Calculated properties

Compound; Space group; System; Method; Result
tetragonal SnHf2Sb3; P-4m2; (100) biaxial strain, ε = +1.5%; PBEsol; "average DOS within approximately ±0.2 eV of the Fermi level 0.356 states/eV per atom; strain energy 5.354 meV per atom; ⟨σ_∥⟩ (tension positive) 2.400 GPa"
KAs; Cmcm; -; PBEsol; average DOS within approximately ±0.2 eV of the Fermi level 0.317 states/eV per atom
cubic manganese monosilicide (MnSi); Pm-3m; -; HSE06; "average DOS within approximately ±0.2 eV of the Fermi level 0.669 states/eV per atom; avg. Fermi velocity v_F 6.011 10⁵ m/s"
rhombohedral Hf2CCd; R3m; -; vdW-DF3-opt1; "average DOS within approximately ±0.2 eV of the Fermi level 0.566 states/eV per atom; avg. Fermi velocity v_F 3.482 10⁵ m/s"
tetragonal Rh4TiAl3; P4/mmm; fixed Mg3TiRh4 cell; WC; average DOS within approximately ±0.2 eV of the Fermi level 0.611 states/eV per atom
trigonal AlZnNiZr; P-3m1; fixed ZrNiAuAl cell; LDA; average DOS within approximately ±0.2 eV of the Fermi level 0.539 states/eV per atom
rhombohedral Zr3ON; R-3; -; PBEsol; "average DOS within approximately ±0.2 eV of the Fermi level 0.492 states/eV per atom; G_H 114.3 GPa; Hill-averaged Young's modulus 288.1 GPa; C11 359.2 GPa; C12 107.8 GPa; C13 133.1 GPa"
tetragonal ZnTiZr4; P4/mmm; -; OFR2; average DOS within approximately ±0.2 eV of the Fermi level 1.238 states/eV per atom
CuCdSn2Sb4; I-4; -; PBEsol; average DOS within approximately ±0.2 eV of the Fermi level 0.377 states/eV per atom
rhombohedral In3Te4; R-3m; (0001) biaxial strain, ε = -1%; r²SCAN+D3(BJ); "average DOS within approximately ±0.2 eV of the Fermi level 0.199 states/eV per atom; strain energy 1.526 meV per atom; ⟨σ_∥⟩ (tension positive) -0.880 GPa"
PdIn2; R-3m; on the lattice of AgIn2; PBEsol; "average DOS within approximately ±0.2 eV of the Fermi level 0.435 states/eV per atom; avg. Fermi velocity v_F 8.386 10⁵ m/s"
hexagonal Ni3SrSi2; P6/mmm; -; PBEsol; "average DOS within approximately ±0.2 eV of the Fermi level 0.675 states/eV per atom; G_H 63.58 GPa; Hill-averaged Young's modulus 163.9 GPa; C11 180.5 GPa; C12 73.53 GPa; C13 111.8 GPa"
trigonal BiPtBaO6; P312; uniaxially strained by -1% along [11-20]; AM05; average DOS within approximately ±0.2 eV of the Fermi level 0.869 states/eV per atom
orthorhombic Pb2Y; Cmcm; +1.5% (100) biaxial strain, out-of-plane dimension fixed; HSE06; average DOS within approximately ±0.2 eV of the Fermi level 0.468 states/eV per atom
SrCaPt2Ga4; Amm2; -; OFR2; average DOS within approximately ±0.2 eV of the Fermi level 0.427 states/eV per atom
rhombohedral GeSc2Te4; R3m; -; r²SCAN+rVV10; average DOS within approximately ±0.2 eV of the Fermi level 0.192 states/eV per atom